Calculated properties

low-density a-InGaZnO$_{4}$ model with ρ = 5.24 g·cm⁻³, O atom (bonded to 1 In, 2 Ga and 1 Zn; 2.55 Å from the defect) at interstitial H (charge -1; as H on metal; nearest metals Zn at 1.6 Å, Zn at 1.7 Å, Ga at 2.7 Å, Zn at 3.1 Å and In at 3.1 Å) / r2SCAN (remark: not checked against measurements; a learned potential made the glass; usually not the lowest form at this charge; without the cell's charged background, about 0.2 eV higher per unit of positive charge; with the core hole its sign may differ) / O 1s XPS binding energy shift (initial-state approximation) referenced to the mean of all O sites in the defect-free film: 0.39 eV / O 1s BE shift (initial state only, same atom, defective minus pristine): -0.32 eV
polar orthorhombic HfO$_{2}$ (space group 29) with cation-site Ba at 3.12% and compensating O vacancies on 1.56% of the O sublattice, (111) film at +3% biaxial strain, one quasi-random Hf31BaO63 cell, single domain, axis 1 the long one and 3 along the polarization as counted from fluorite / PBEsol (remark: not checked against measurements) / C44: 71 GPa / C55: 38 GPa / C66: 85 GPa
a-Si$_{3}$N$_{4}$ surface bearing 4.3 NH$_{2}$ groups and 4.3 NH groups per nm², reaction EtSH → SEt* + H* (by S-H scission, opening one of the surface's Si-N bonds; EtSH = ethanethiol), 1.16 nm² cell, gas at 10 Pa / transition-state theory on ωB97M-V//r²SCAN+rVV10 (remark: r2SCAN+rVV10 missed its lab check on sticking probabilities; its edge-sharing tetrahedra may be unusually reactive; one patch of a glass that a learned potential made; the product can fall back, so it assumes a further step that takes 1 s; the slab has a lower form; with estimated vibrations) / lg(r$_{net}$ / s⁻¹) per site, competing pathways excluded, T = 150 °C: -9.2 / lg(r$_{net}$ / s⁻¹) per site, competing pathways excluded, T = 250 °C: -10.0 / lg(r$_{net}$ / s⁻¹) per site, competing pathways excluded, T = 350 °C: -10.6 / lg(r$_{net}$ / s⁻¹) per site, competing pathways excluded, T = 450 °C: -11.1
pristine Si(100) in the p(2×2) asymmetric-dimer structure, one impact of a neutral 35 eV Ar atom, incident along the normal, on a line that passes 1.79 Å from Si at the top and 0.84 Å from Si 1.4 Å below the top, slab at 0 K / RPBE on r²SCAN geometries (remark: not checked against measurements; one trajectory, not a mean) / energy of the relaxed post-impact slab and all outgoing species at rest, relative to the initial slab plus the isolated projectile: 5.04 eV
amorphous InGaZnO_x (In/Ga/Zn molar ratio 1/3/6), Zn atom (bonded to 4 O; 3.14 Å from the defect) at an O vacancy (charge 0; the missing O was bonded to 2 Ga and 1 Zn; nearest metals Ga at 1.3 Å, Ga at 1.7 Å, Zn at 2.3 Å, Ga at 3.1 Å and Zn at 3.1 Å) / LAK on r²SCAN geometries (remark: such values missed their lab check; a learned potential made the glass) / ⁶⁷Zn C_Q: -22.6 MHz
fcc Cu(111) / 7 atomic planes of Ta-terminated WC-type TaN(0001) / fcc Cu(111) junction, listed from the bottom up, matched at 4:3:4 surface cells, strained by up to 0.4%, each crystal's close-packed rows turned from the last one's by 30° then 30°, the two leads twinned / RPBE (remark: the same calculation in r2SCAN missed its lab check; an idealized interface) / adhesion energy between the TaN and the upper Cu: 3.15 J m⁻²
bare TiN(100), surface N atom (bonded to 5 Ti, and to Al of the adsorbate; 0.1 Å above the adsorbate-free surface's top heavy atom) beside intact adsorbed AlMe3, coverage 0.86 per nm² / RPBE ΔSCF on r²SCAN+rVV10 geometries (remark: its lab check passed, but had no case like this) / BE(N 1s) relative to the Fermi edge with single-line experimental calibration: 397.13 eV / N 1s CLS relative to the substrate component: -0.09 eV
the gas-phase reaction Mo(OEt)4 → MoH(OEt)3 + MeCHO / transition-state theory on ωB97M(2)//ωB97M-V (remark: not checked against measurements; the saddle lies below the separated products) / log10 of the high-pressure-limit rate constant in s⁻¹ at 200 °C: -1.0 / log10 of the high-pressure-limit rate constant in s⁻¹ at 300 °C: 1.5 / log10 of the high-pressure-limit rate constant in s⁻¹ at 400 °C: 3.2
amorphous InGaZnO_x (In/Ga/Zn molar ratio 2/1/1), O atom (bonded to 2 In, 1 Ga and 1 Zn; 3.23 Å from the defect) at interstitial H (charge +1; as a hydroxyl; nearest metals Ga at 2.4 Å, In at 2.5 Å, Zn at 2.6 Å, In at 2.6 Å and Zn at 3.0 Å) / r2SCAN (remark: not checked against measurements; a learned potential made the glass; without the cell's charged background, about 0.2 eV higher per unit of positive charge; with the core hole its sign may differ) / O 1s XPS binding energy shift (initial-state approximation) referenced to the mean of all O sites in the defect-free film: -0.09 eV / O 1s BE shift (initial state only, same atom, defective minus pristine): -0.14 eV
one Br atom on free-standing monolayer h-BN with a divacancy, where it lands / r²SCAN+rVV10 / largest harmonic wavenumber from the guest-only partial Hessian (sheet frozen): 215 1/cm / ω$_{harm}$ of the guest (2nd highest mode, fixed sheet): 204 1/cm / ω$_{harm}$ of the guest (3rd highest mode, frozen sheet): 107 1/cm
complex of substitutional manganese on the titanium site and one oxygen vacancy at a (100) 180° domain wall in tetragonal PbTiO$_{3}$, with a and b clamped to SrTiO3, charge 0, defect at (0.5, 0.5, 0.5) and (0.5, 0.5, 0) of the non-polar parent's cell, one defect per 65 Å² of wall / r²SCAN+rVV10 / min. Mn bond length (most stable DW site): 2.03 Å / Bader partial charge of the manganese atom at its most favorable site at the domain wall: 1.52 e / magnetic moment of Mn (at its best place at the wall): 4.32 μB / shortest Mn bond length in the preferred domain: 2.03 Å / net atomic charge of Mn from Bader analysis, preferred domain: 1.50 e / magnetic moment of Mn (in its preferred domain): 4.36 μB
gaseous AlMe2(CH2Ph)⁺, doublet, cation of: (benzyl)dimethylaluminium / ωB97X-D3(BJ) / Al Hirshfeld charge: 0.65 e / net charge on each methyl ligand from Hirshfeld population analysis: -0.10 e / Hirshfeld charge on the benzyl ligand: 0.55 e / Hirshfeld N$_{α}$ − N$_{β}$ for the Al atom: 0.09 / Hirshfeld ρ$_{s}$ per Me ligand: 0.02 / Hirshfeld spin population on the benzyl ligand: 0.87
homogeneous gas-phase protolytic reaction between HfI$_{4}$ and HCl producing HfClI$_{3}$ and HI / transition-state theory with Eckart tunneling on PW6B95-D3(BJ)//ωB97X-D3(BJ) (remark: the same calculation in ωB97M-V missed its lab check on rates) / log10 of the high-pressure-limit rate constant (cm³ molecule⁻¹ s⁻¹) at 100 °C: -15.8 / log10 of the high-pressure-limit rate constant (cm³ molecule⁻¹ s⁻¹) at 200 °C: -15.1 / log10 of the high-pressure-limit rate constant (cm³ molecule⁻¹ s⁻¹) at 300 °C: -14.5 / log10 of the high-pressure-limit rate constant (cm³ molecule⁻¹ s⁻¹) at 400 °C: -14.1
amorphous SiO2 with 4.1 OH per nm², F atom (in FN; bonded to N; accepting an H bond from O) of reacted NF3 (split into FNO (with O from the slab, with no bond to the surface) and 2 × F (on Si)), coverage 0.69 per nm² / HSE06 ΔSCF on r²SCAN+rVV10 geometries (remark: its lab check passed, but had no case like this; one small patch, and a learned potential made the glass; the surface is metastable, as it has a lower form; other products may be lower; less sure, as electrons probably drifted into a level that the hole pulls down) / E$_{B}$(F 1s) (adsorbate-free surface E$_{vac}$ = 0, calibrated to one experimental line): 690.54 eV
Si atom adsorbed on the Si-terminated (001) surface of Pt$_{2}$Si (space group I4/mmm), ideal cut, lowest-energy termination / RPBE (remark: not checked against measurements; this ideal face wouldn't be stable in equilibrium) / E$_{form}$^eff (T = 300 °C, vs. bulk crystal at exact stoichiometry): 1.81 eV
TiO$_{2}$ in the rutile structure with Ti partially replaced by Al and Ta (1 and 1, respectively, in 8 formula units), lowest arrangement found, (101) film clamped to the lattice of IrO2, space group P1, the ideal rutile cell's axes, single domain at 0 K and fixed strain / r²SCAN+rVV10 with PBEsol's Born charges and ε∞ (remark: this method missed its lab check; for one orientation of the dopants; undoped rutile TiO2 comes out much too soft) / out-of-plane differential permittivity averaged over fields from −1 to +1 MV/cm: 104 / change in out-of-plane polarization from 0 to 1 MV/cm, for the stiffer sign of the field: 8.61 μC/cm2 / volumetric energy storage density (ESD) at 1 MV/cm across the film thickness in the stiffer bias polarity: 4.17 J/cm³